Task: estimate the r2SCAN with HSE06 band edges result for strontium on the silicon site in 3C-SiC.
Answer: zero-phonon transition energy for hole capture by the q = 0 defect 1.18 eV, Franck–Condon shift for hole capture at charge 0 0.40 eV, ⟨ħω⟩ (h⁺ capture, initial q = 0) 71 meV, classical nonradiative hole-trapping barrier (defect charge 0 before capture) 0.38 eV, peak emission energy Eem for hole capture at charge 0 (if radiative) 0.78 eV and emission FWHM at 300 K for hole capture in charge state 0 0.42 eV

Task: estimate the r2SCAN with HSE06 band edges result for lanthanum on the calcium site in CaZr(SO4)3 in R3c (remark: further charges may be stable).
Answer: zero-phonon transition energy for hole capture by the q = 0 defect 4.25 eV, Franck–Condon shift for hole capture at charge 0 1.18 eV, ⟨ħω⟩ (h⁺ capture, initial q = 0) 103 meV, classical nonradiative hole-trapping barrier (defect charge 0 before capture) 2.00 eV, peak emission energy Eem for hole capture at charge 0 (if radiative) 3.07 eV and emission FWHM at 300 K for hole capture in charge state 0 0.83 eV

Task: estimate the r2SCAN with HSE06 band edges result for cobalt on the magnesium site in Ag2MgGeO4 in I-4 (remark: further charges may be stable).
Answer: zero-phonon transition energy for hole capture by the q = 0 defect 1.40 eV, Franck–Condon shift for hole capture at charge 0 0.46 eV, ⟨ħω⟩ (h⁺ capture, initial q = 0) 69 meV, lower bound on the Huang–Rhys factor S for hole capture in charge state 0 6.7, classical nonradiative hole-trapping barrier (defect charge 0 before capture) 0.48 eV and peak emission energy Eem for hole capture at charge 0 (if radiative) 0.94 eV

Task: estimate the r2SCAN with HSE06 band edges result for silicon on the boron site in LaSiBO5 in P3_1.
Answer: zero-phonon transition energy for hole capture by the q = -1 defect 4.83 eV, Franck–Condon shift for hole capture at charge -1 1.66 eV, ⟨ħω⟩ (h⁺ capture, initial q = -1) 70 meV, lower bound on the Huang–Rhys factor S for hole capture in charge state -1 23.8, classical nonradiative hole-trapping barrier (defect charge -1 before capture) 1.51 eV and peak emission energy Eem for hole capture at charge -1 (if radiative) 3.17 eV

Task: estimate the HSE06 hybrid DFT result for the zinc self-interstitial in zinc-blende ZnTe.
Answer: ZPL (e⁻ capture at q = +2) 1.18 eV, reorganisation energy λ for electron capture by a centre of charge +2 0.33 eV, PL peak position for radiative electron capture by the +2 charge state 0.85 eV and luminescence band width at 300 K for capture of an electron by the defect with charge +2 0.31 eV

Task: estimate the r2SCAN with HSE06 band edges result for interstitial Ga in chalcopyrite CuGaSe2 in I-42d.
Answer: ZPL (e⁻ capture at q = +2) 1.17 eV, reorganisation energy λ for electron capture by a centre of charge +2 0.14 eV, mean phonon energy ħω for electron capture at q = +2 18 meV, lower-bound Huang-Rhys factor for capture of an electron by the defect with charge +2 8.0, classical ΔEb for nonradiative electron capture at charge +2 1.86 eV and PL peak position for radiative electron capture by the +2 charge state 1.03 eV

Task: estimate the r2SCAN with HSE06 band edges result for Li on Sr's site in SrWO4 in P4/nbm.
Answer: ZPL (e⁻ capture at q = 0) 3.85 eV, reorganisation energy λ for electron capture by a centre of charge 0 1.47 eV, mean phonon energy ħω for electron capture at q = 0 62 meV, classical ΔEb for nonradiative electron capture at charge 0 0.96 eV, PL peak position for radiative electron capture by the 0 charge state 2.38 eV and luminescence band width at 300 K for capture of an electron by the defect with charge 0 0.78 eV

Q: What does r2SCAN with HSE06 band edges give for a scandium vacancy in Sc4In2O9 in P-3c1 (site 4d at 1/3 2/3 0.31)?
A: The ZPL (e⁻ capture at q = -2) is 3.55 eV, the reorganisation energy λ for electron capture by a centre of charge -2 is 1.18 eV, the mean phonon energy ħω for electron capture at q = -2 is 59 meV, the lower-bound Huang-Rhys factor for capture of an electron by the defect with charge -2 is 20.2, the classical ΔEb for nonradiative electron capture at charge -2 is 1.18 eV and the PL peak position for radiative electron capture by the -2 charge state is 2.37 eV.

Task: estimate the r2SCAN+rVV10 with HSE06 band edges result for fluorine on the selenium site in orthorhombic Sb2Se3 (site 4c at 0.37 0.25 0.55) (remark: further charges may be stable).
Answer: zero-phonon transition energy for hole capture by the q = -1 defect 0.93 eV, Franck–Condon shift for hole capture at charge -1 0.58 eV, ⟨ħω⟩ (h⁺ capture, initial q = -1) 10 meV, lower bound on the Huang–Rhys factor S for hole capture in charge state -1 58.2 and classical nonradiative hole-trapping barrier (defect charge -1 before capture) 0.06 eV

Q: What does r2SCAN+rVV10 with HSE06 band edges give for interstitial H in K3NbSe4 in Pnma?
A: The zero-phonon transition energy for hole capture by the q = -1 defect is 1.42 eV, the Franck–Condon shift for hole capture at charge -1 is 0.66 eV, the peak emission energy Eem for hole capture at charge -1 (if radiative) is 0.77 eV and the emission FWHM at 300 K for hole capture in charge state -1 is 0.46 eV.

Task: estimate the r2SCAN with HSE06 band edges result for an antimony vacancy in Ti2Ni2GaSb in I-42d (remark: further charges may be stable).
Answer: zero-phonon transition energy for hole capture by the q = 0 defect 0.49 eV, Franck–Condon shift for hole capture at charge 0 0.06 eV, peak emission energy Eem for hole capture at charge 0 (if radiative) 0.43 eV and emission FWHM at 300 K for hole capture in charge state 0 0.13 eV

Task: estimate the r2SCAN with HSE06 band edges result for a sulfur vacancy in InPS4 in I-4 (remark: further charges may be stable).
Answer: zero-phonon transition energy for hole capture by the q = -1 defect 2.38 eV, Franck–Condon shift for hole capture at charge -1 0.72 eV, ⟨ħω⟩ (h⁺ capture, initial q = -1) 25 meV, lower bound on the Huang–Rhys factor S for hole capture in charge state -1 28.5, classical nonradiative hole-trapping barrier (defect charge -1 before capture) 0.95 eV and peak emission energy Eem for hole capture at charge -1 (if radiative) 1.66 eV